DFT results

formula	space group	system	method	remark	result
cubic InP	F-43m, cubic	N-O pair (N<sub>P</sub>–O<sub>P</sub>), charge -1, atom: O with 3 In at 2.16 to 2.19 Å, part of the defect	r2SCAN ΔSCF	such values missed their lab check; one k-point can split like atoms by about 0.3 eV	ΔE<sub>B</sub>(O 1s) relative to O_P (q = +1) -1.34 eV; O 1s initial-state CLS vs. O_P (q = +1) -1.50 eV; core-hole screening contribution to the O 1s binding-energy shift with respect to substitutional O_P with charge +1 0.16 eV
amorphous indium-gallium oxide (2:1 In:Ga)	-	O atom (neighbours Ga at 1.80 Å (which has 4 O), Ga at 1.85 Å (4 O), In at 2.24 Å (6 O); 1.92 Å from the defect) at an O vacancy (charge +2; the missing O was bonded to 3 Ga; nearest metals Ga at 2.2 Å, Ga at 2.5 Å, Ga at 2.6 Å, Ga at 2.8 Å and Ga at 3.1 Å)	LAK ΔSCF on r2SCAN geometries	not checked against measurements; a learned potential made the glass; the structure isn't a minimum in HSE06; without the cell's charged background, about 0.2 eV higher per unit of positive charge	O 1s core-level binding energy shift relative to the O average in the defect-free film 0.62 eV
bare Si0.5Ge0.5(100), with buckled dimers (p(2×2))	-	O atom (bonded to 2 Si of the surface) of reacted RuO4 (split into ORu (on Ge and Si), 2 × O (on Ge and Si) and O (on Si)), coverage 0.82 per nm²	r2SCAN ΔSCF on r2SCAN+rVV10 geometries	not checked against measurements; one random arrangement of the alloy; other products may be lower	O 1s binding energy minus that of O bonded to Ru in gaseous RuO<sub>4</sub> -2.85 eV; initial-state contribution to the oxygen 1s chemical shift from oxygen bonded to ruthenium in RuO<sub>4</sub> vapour -1.31 eV; core-hole screening part of the O 1s CLS relative to O bonded to Ru in an isolated RuO<sub>4</sub> molecule -1.54 eV
amorphous InGaZn<sub>4</sub>O<sub>7</sub> with an amorphous Al<sub>2</sub>O<sub>3</sub> overlayer	-	O atom (bonded to 1 O at 1.45 Å and 2 Al at 1.93 to 1.99 Å; 2.8 Å from the defect's centre; 2.2 Å into the amorphous Al2O3 from the interface) at interstitial O (charge 0; 1.4 Å into the amorphous Al2O3 from the interface) in a stack	r2SCAN ΔSCF on HSE06 geometries	atoms' shifts narrowly missed their lab check; one small model of the interface; includes a wider rearrangement of the stack; atoms move off their sites	O 1s BE shift vs. the same atom without the defect 2.43 eV
monoclinic HfO<sub>2</sub>(001) film on an amorphous SiO<sub>2</sub> substrate	-	O atom (bonded to 2 Si at 1.60 to 1.61 Å with an angle of 145°; 7.5 Å from the defect's centre; 4.9 Å into the amorphous SiO2 from the other interface) at interstitial H (charge +1; 1.3 Å into the amorphous SiO2 from the interface) in a stack	HSE06 ΔSCF	atoms' shifts narrowly missed their lab check; one small model of the interface	O 1s BE shift vs. the same atom without the defect 0.16 eV
amorphous Al2O3 on amorphous SiO2	-	O atom (bonded to 3 Al at 1.77 to 1.82 Å; 2.2 Å from the defect's centre; 2.8 Å into the amorphous Al2O3 from the interface) at an O vacancy (charge 0; 2.6 Å into the amorphous Al2O3 from the interface) in a stack	r2SCAN ΔSCF on HSE06 geometries	atoms' shifts narrowly missed their lab check; one small model of the interface	O 1s BE shift vs. the same atom without the defect 0.03 eV
rhombohedral LaAlO<sub>3</sub>	-	F-vacancy pair (F<sub>O</sub>–V<sub>Al</sub>), charge -2, atom: O with 1 Al at 1.81 Å and 4 La at 2.39 to 2.75 Å, 2.1 Å from the defect	r2SCAN ΔSCF	such values missed their lab check	change in oxygen 1s binding energy from its perfect-crystal value -1.10 eV; initial-state term of ΔE<sub>B</sub>(O 1s) (defective minus perfect crystal) -0.92 eV; final-state contribution to the O 1s core-level shift relative to the perfect crystal -0.18 eV
amorphous Ga-Zn oxide (Ga:Zn = 1:1)	-	O atom (of a hydroxyl; neighbours Ga at 1.91 Å (which has 4 O), Zn at 2.03 Å (4 O), Zn at 2.12 Å (4 O); H at 1.027 Å; 1.03 Å from the defect) at interstitial H (charge -1; as a hydroxyl; nearest metals Zn at 2.5 Å, Ga at 2.5 Å, Zn at 2.5 Å, Ga at 2.6 Å and Ga at 3.0 Å)	r2SCAN ΔSCF	a learned potential made the glass; metals trap two of the electrons; includes a lasting rearrangement of the glass; without the cell's charged background, about 0.2 eV higher per unit of positive charge	O 1s core-level binding energy shift relative to the O average in the defect-free film 1.60 eV
a-In–Ga–Zn–O with cation ratio In:Ga:Zn = 2:1:3	-	O atom (neighbours Ga at 1.88 Å (which has 4 O), Zn at 2.00 Å (4 O), In at 2.14 Å (5 O), In at 2.38 Å (6 O)), defect-free, quenched sample 7	LAK ΔSCF on r2SCAN geometries	not checked against measurements; a learned potential made the glass	O 1s core-level binding energy shift relative to the O average in the defect-free film 0.31 eV
amorphous In-Zn oxide (In:Zn = 1:2)	-	O atom (neighbours Zn at 1.97 Å (which has 4 O), Zn at 2.01 Å (4 O), In at 2.15 Å (6 O), Zn at 2.20 Å (4 O); 3.18 Å from the defect) at an O vacancy (charge 0; the missing O was bonded to 2 In and 2 Zn; nearest metals In at 1.7 Å, Zn at 2.1 Å, Zn at 2.4 Å, In at 2.6 Å and Zn at 3.2 Å)	HSE06 ΔSCF on r2SCAN geometries	not checked against measurements; a learned potential made the glass; it may ionize in a larger cell	O 1s core-level binding energy shift relative to the O average in the defect-free film -0.07 eV
amorphous indium-zinc oxide (5:1 In:Zn)	-	O atom (of those within 4 Å) whose 1s level changes most at interstitial H (charge -1)	LAK ΔSCF on r2SCAN geometries	not checked against measurements; a learned potential made the glass; without the cell's charged background, about 0.2 eV higher per unit of positive charge; some sites aren't minima in HSE06; some sites include a lasting rearrangement of the glass; most sites probably have a lower form	ΔE<sub>B</sub>(O 1s) relative to the O average in the defect-free film (mean of 30 sites) -0.29 eV; O 1s core-level binding energy shift relative to the O average in the defect-free film (minimum over 30 sites) -1.03 eV; O 1s BE shift vs. the defect-free film's O mean (highest of 30 sites) 0.40 eV; avg. ΔBE(O 1s) (11 sites bonded to 3 In, vs. mean O BE of the defect-free film) -0.52 eV; O 1s core-level binding energy shift relative to the O average in the defect-free film, averaged over the 9 sites bonded to 3 In and 1 Zn -0.13 eV; avg. ΔBE(O 1s) (7 sites bonded to 4 In, vs. mean O BE of the defect-free film) -0.13 eV
TiN(111)/o-Hf<sub>0.5</sub>Zr<sub>0.5</sub>O<sub>2</sub>/TiN(111) capacitor with 5.6 excess O atoms/nm²	-	O atom (bonded to 3 Ti at 1.99 to 2.36 Å and 1 Hf at 2.10 Å; 2.2 Å from the defect's centre; 1.2 Å outside the electrode's outer plane that the polarization points towards) at interstitial F (2.4 Å into the orthorhombic Hf0.5Zr0.5O2 from the electrode's outer plane that the polarization points towards) in a stack	r2SCAN ΔSCF	atoms' shifts narrowly missed their lab check; one small model of the interface; the oxide has a head-to-head domain wall	O 1s BE shift vs. the same atom without the defect -0.73 eV